Q: What does r2SCAN meta-GGA give for an O atom (bonded to 2 Ga and 1 Zn at 1.80 to 1.95 Å) in underdense amorphous InGaZnO4 of density 5.24 g/cm³ (defect-free, quenched sample 3) (remark: such values missed their lab check; a learned potential made the glass)?
A: The ¹⁷O quadrupole coupling C_Q (eQV_zz/h) is 5.10 MHz and the η (EFG) is 0.82.

Task: estimate the transition-state theory on rev-vdW-DF2//r2SCAN+rVV10 result for the reaction O-H* + MoCl5 → O-MoCl4* + HCl at a full inhibitor layer of acetic acid (bound by AcOH + OH* → C2H3O2* + H2O; 0.7 per nm²) on methylated amorphous SiO2 with 2.8 × 10¹⁴ Si-CH3/cm² and 1.4 × 10¹⁴ OH/cm² (SiOCH model) (1.45 nm² cell, gas at 10 Pa) (remark: not checked against measurements; one patch of a glass that a learned potential made; the slab may have a lower form; with estimated vibrations).
Answer: log10 of the net turnover frequency in s⁻¹ at 250 °C, neglecting competing reactions -16.3, log10 of the net turnover frequency in s⁻¹ at 400 °C, neglecting competing reactions -12.9 and log10 of the net turnover frequency in s⁻¹ at 550 °C, neglecting competing reactions -10.7

Q: What does PBE0-D3(BJ)/SMD//B3LYP-D4 give for Si–C bond cleavage in the SiC or SiCO cluster model Si(OH)3-CH(SiH3)2 by OH⁻ in aqueous solution (3 further explicit waters, etchant at 1 mol/L, associative path) (remark: this method missed its lab check)?
A: The overall free-energy barrier ΔG‡ (25 °C, largest climb from the reactants or any earlier minimum) is 80.8 kJ/mol and the log10(k_Eyring/s⁻¹) per bond at 25 °C with 1 mol/L etchant is -1.4.

Q: What does r2SCAN ΔSCF on HSE06 geometries give for a Si atom (bonded to 4 Si at 2.34 to 2.35 Å; 2.6 Å from the defect's centre; 8.8 Å into the Si from the interface) at interstitial H (charge -1; 8.9 Å into the Si from the interface) in a stack of model 3 of the SiO2/Si(001) interface (remark: atoms' shifts narrowly missed their lab check; one small model of the interface; the frozen core made Si's shifts 12% too large in test molecules)?
A: The Si 2p BE shift (zero at the mean line inside defect-free Si) is -0.59 eV.

Q: What does r2SCAN meta-GGA give for an O atom (neighbours Ga at 1.84 Å (which has 3 O), Ga at 1.88 Å (4 O), Zn at 1.97 Å (4 O); 2.86 Å from the defect) at an O vacancy holding one H (charge 0; as H on metal; the missing O was bonded to 3 Ga; nearest metals Ga at 1.7 Å, Ga at 1.9 Å, Ga at 2.2 Å, Zn at 3.1 Å and Ga at 3.1 Å) in a-GaZnO (Ga:Zn = 2:1) (remark: not checked against measurements; a learned potential made the glass; this form is never the stable one in HSE06)?
A: The oxygen-17 isotropic hyperfine coupling (HFC) is -62.5 MHz, the smallest-magnitude principal value of the ¹⁷O hyperfine tensor is -48.7 MHz, the ¹⁷O hyperfine coupling Ayy (intermediate-magnitude principal value) is -49.0 MHz and the principal ¹⁷O HFCC (largest in magnitude) is -89.9 MHz.

Task: estimate the optB88-vdW//rev-vdW-DF2 result for acac_ad + NH3_ad → Hacac_ad + NH2_ad on the (110) surface of Mo (Hacac: acetylacetone (enol), acac: acetylacetonate) (remark: not checked against measurements).
Answer: reaction energy with each species adsorbed separately 0.54 eV

Q: What does RPBE//rev-vdW-DF2 give for the (10-12) facet of WAl5 (P6322) (outer planes as cut: AlW/Al2/Al2/Al2 at depths of 0.0/0.5/1.0/1.5 Å) (remark: not checked against measurements)?
A: The WF is 3.91 eV.

Q: What does r2SCAN+rVV10 give for the etch step CCl4(g) → CCl3 (on 1 Ru) + Cl (on 1 Ru), where the CCl3 is held only through its Cl, with no bond from its C to the surface (CCl4 breaking its C-Cl bond) on RuAl(110) at zero adsorbate coverage (1.00 nm² cell) (remark: r2SCAN+rVV10's magnetism here may be an artefact)?
A: The difference in zero-point energy between the transition state and the adsorbed state (TS minus adsorbed) is -0.02 eV, the zero-point energy correction to the transition-state energy, relative to the separated reactants is -0.02 eV and the zero-point correction to the adsorption energy before reaction is 0 eV.

Q: What does r2SCAN meta-GGA give for interstitial bromine (Br_i) in bixbyite indium sesquioxide (Ia-3) (in the lowest form on its migration path) (remark: a rival form or path lies close; not checked against measurements)?
A: The lowest eigenvalue of the elastic dipole tensor in charge state +1, with the Fermi level at the VBM (positive for lattice expansion) is 18.3 eV, the P2 (principal elastic dipole components ordered P1 ≤ P2 ≤ P3, positive = expansive), q = +1, EF = E_VBM is 24.7 eV and the largest principal value of the elastic dipole tensor in charge state +1 with the Fermi level at the VBM (positive for lattice expansion) is 35.0 eV.

Task: estimate the HSE06//r2SCAN+rVV10 result for mixed H/Cl-terminated Si(100)-(2×1), made from the one-H-per-dimer-atom surface by replacing 6.8 H per nm² with Cl (1.18 nm² cell) (remark: r2SCAN+rVV10 missed its lab check on level shifts).
Answer: ΔE_vac vs. the unmodified surface (referenced to the potential deep in the slab) 1.16 eV

Task: estimate the r2SCAN meta-GGA result for Ru on Al's site in alpha-Al2O3 (R-3c) (net spin 1 μB at charge -2 and 2 μB at charge -3, in a metastable form at charge -2) (remark: one charge is never the lowest (negative U); from an extrapolated curve; such values missed their lab check).
Answer: lattice relaxation energy in charge state -3, starting from the relaxed structure of charge state -2 1.84 eV and SHR in charge state -3, from the geometry of charge state -2 53

Q: What does CCSD(T)//ωB97X-D3(BJ) give for electron-impact ion-pair formation from gas-phase TaO2F giving TaOF⁺ and O⁻ (remark: not checked against measurements)?
A: The 0 K thermochemical threshold energy is 13.54 eV.

Task: estimate the PBEsol ΔSCF on r2SCAN+rVV10 geometries result for an N atom (in CH3N; bonded to C, and to 3 Ir of the surface) of the adsorbed product of the step NMe2* → NMe* + CH3* (earlier: NMe2 is adsorbed alone) on bare (111)-oriented iridium surface (coverage 0.98 per nm²) (remark: not checked against measurements; the product may have lower forms).
Answer: core-level N 1s binding-energy shift (relative to N bonded to H and 2 C in gaseous HNMe2, after adding the adsorbate-free surface's work function) -0.83 eV

Q: What does transition-state theory on HSE06-D3(BJ)//r2SCAN+rVV10 give for the reaction O-H* + Ru(EtCp)2 → O-Ru(EtCp)* + EtCpH (Ru(EtCp)2 = bis(ethylcyclopentadienyl)ruthenium) at a full inhibitor layer of acetic acid (bound by AcOH + OH* → C2H3O2* + H2O; 4.5 per nm²), less one molecule per cell, on hydroxylated ZrO2(-111) in the monoclinic phase, with 4.5 bridging OH/nm² (1.33 nm² cell, gas at 10 Pa) (remark: not checked against measurements; with estimated vibrations)?
A: The log10 of the net turnover frequency in s⁻¹ at 150 °C, neglecting competing reactions is -26.5, the log10 of the net turnover frequency in s⁻¹ at 250 °C, neglecting competing reactions is -21.7 and the log10 of the net turnover frequency in s⁻¹ at 350 °C, neglecting competing reactions is -18.5.

Task: estimate the CCSD(T)//ωB97X-D3(BJ) result for the gas-phase dissociation In(O)H → InO + H (remark: not checked against measurements).
Answer: dissociation energy at 0 K 2.59 eV

Q: What does rev-vdW-DF2//r2SCAN+rVV10 give for tricarbonyl(trimethylenemethane)ruthenium adsorbed on a full inhibitor layer of acetylacetone (enol) (bound by Hacac + OH* → C5H7O2* + H2O; 3.3 per nm²), less one molecule per cell, on amorphous HfO2 with 6.7 OH per nm² (1.19 nm² cell) (remark: not checked against measurements; one patch of a glass that a learned potential made)?
A: The molecular adsorption energy, E(surface + molecule) − E(surface) − E(molecule) is -0.42 eV.